Formula & Symmetry & Functional & Calculated band gap [eV] \\
\hline
TiPt2O6 & P-31m, no. 162 & HSE06 & 3.31 \\